{"formula": "PtSc2Ge", "sg": "P21/m, no. 11", "xc": "DFT-r2SCAN", "states at Fermi level with spin-orbit coupling [per eV per atom]": 0.13}
{"formula": "Ni18Bi3AsS16", "sg": "I4/mmm, no. 139", "xc": "DFT-r2SCAN", "states at Fermi level with spin-orbit coupling [per eV per atom]": 0.27}
{"formula": "MgRh2Te", "sg": "P4/mmm", "xc": "DFT-r2SCAN", "states at Fermi level with spin-orbit coupling [per eV per atom]": 0.66}
{"formula": "Sn2Rh3Ti2", "sg": "R3m, no. 160", "xc": "DFT-r2SCAN", "states at Fermi level with spin-orbit coupling [per eV per atom]": 0.76}
{"formula": "Ba6AsTe2Br3", "sg": "C2/m, no. 12", "xc": "r2SCAN+rVV10", "states at Fermi level with spin-orbit coupling [per eV per atom]": 0.36}
{"formula": "SrZrNbIr2", "sg": "I-4m2", "xc": "DFT-r2SCAN", "states at Fermi level with spin-orbit coupling [per eV per atom]": 0.54}
{"formula": "Cu3ReCl2F6", "sg": "C2/m", "xc": "r2SCAN+rVV10", "states at Fermi level with spin-orbit coupling [per eV per atom]": 0.32}
{"formula": "ZrRhPdSn", "sg": "F-43m", "xc": "DFT-r2SCAN", "states at Fermi level with spin-orbit coupling [per eV per atom]": 0.63}